[r2SCAN-D4//ωB97X-D3(BJ)] gas-phase dissociative electron attachment e⁻ + GeH2(NMe2) → GeH2 + NMe2⁻ (remark: not checked against measurements): thermochemical threshold at 0 K = 1.75 eV
[CCSD(T)//ωB97X-D3(BJ)] the gas-phase dissociative electron attachment e⁻ + SiHMe(OEt) → SiMe(OEt) + H⁻ (remark: not checked against measurements): thermochemical threshold at 0 K = 1.52 eV
[PBE0-D3(BJ)//ωB97X-D3(BJ)] gas-phase dissociative electron attachment e⁻ + Cu(OiPr) → Cu + OiPr⁻ (remark: not checked against measurements): thermochemical threshold at 0 K = 0.78 eV
[ωB97M-V//ωB97X-D3(BJ)] dissociative electron ionisation of isolated WO(OH)₂ (products: WO(OH), OH⁺, 2 e⁻) (remark: not checked against measurements): thermochemical threshold at 0 K = 18.34 eV
[ωB97M-V//ωB97X-D3(BJ)] gas-phase dissociative ionization e⁻ + Nb(NEt2)2 → Nb(NEt2) + NEt2⁺ (rearranged) + 2 e⁻ (remark: not checked against measurements): thermochemical threshold at 0 K = 8.76 eV
[CCSD(T)//ωB97X-D3(BJ)] gas-phase dissociative electron attachment e⁻ + SiMe2(tBu) → SiMe2⁻ + tBu (remark: not checked against measurements): thermochemical threshold at 0 K = 1.87 eV
[CCSD(T)//ωB97X-D3(BJ)] gas-phase ion-pair formation e⁻ + Li(allyl) → Li⁺ + allyl⁻ + e⁻ (remark: not checked against measurements): thermochemical threshold at 0 K = 7.06 eV
[ωB97M-V//ωB97X-D3(BJ)] gas-phase electron-impact dissociative ionization AlFBr₂ + e⁻ → Br⁺ + AlFBr + 2e⁻ (remark: not checked against measurements): thermochemical threshold at 0 K = 15.92 eV